First-principles data

We ran PBE+SOC on RuAl in Pm-3m (on the lattice of NiAl) (remark: doubtful) and found that its mean magnitude of the group velocity on the Fermi surface is 6.640 10⁵ m/s.

When LiPt in Pm-3m is calculated with r²SCAN (remark: doubtful), the mean magnitude of the group velocity on the Fermi surface is 10.24 10⁵ m/s.

We ran r2SCAN+rVV10 on hcp Ni in P6_3/mmc (remark: doubtful) and found that its mean magnitude of the group velocity on the Fermi surface is 2.719 10⁵ m/s.

We ran r²SCAN on PbGeNAs in P3m1 (remark: doubtful) and found that its mean magnitude of the group velocity on the Fermi surface is 10.40 10⁵ m/s.

We ran WC on Cu3Ni in I4/mmm (-2% uniaxial strain along [100]) and found that its mean magnitude of the group velocity on the Fermi surface is 5.455 10⁵ m/s.

When Au (Fm-3m) is measured, the Young's modulus is 78 GPa (isotropic). When Au (phase not stated) is measured, the shear modulus is 27.4 GPa (78 K, wire, torsional oscillation). When Au in Im-3m is calculated with vdW-DF-cx, the mean magnitude of the group velocity on the Fermi surface is 14.26 10⁵ m/s, the Hill shear modulus is 23.32 GPa, the polycrystalline Young's modulus (Hill) is 66.76 GPa, the elastic modulus C11 is 162.3 GPa, the elastic modulus C12 is 161.8 GPa and the elastic modulus C44 is 76.52 GPa.

We ran GGA-PBEsol on L11 CuNi in R-3m and found that its mean magnitude of the group velocity on the Fermi surface is 3.609 10⁵ m/s.

We ran GGA-PBEsol on hcp Ir in P6_3/mmc (at 10 GPa) (remark: doubtful) and found that its mean magnitude of the group velocity on the Fermi surface is 5.611 10⁵ m/s.

When awaruite (FeNi3) is calculated with r²SCAN (remark: doubtful), the mean magnitude of the group velocity on the Fermi surface is 3.882 10⁵ m/s.

When Cu3In in P-3m1 (on the lattice of Ag3In) is calculated with vdW-DF (remark: doubtful), the mean magnitude of the group velocity on the Fermi surface is 8.931 10⁵ m/s.

When L10 AuCu in P4/mmm is calculated with DFT-LDA (remark: doubtful), the mean magnitude of the group velocity on the Fermi surface is 10.79 10⁵ m/s.

We ran PW91 on VN in P-6m2 (on the lattice of NbN) and found that its mean magnitude of the group velocity on the Fermi surface is 1.976 10⁵ m/s.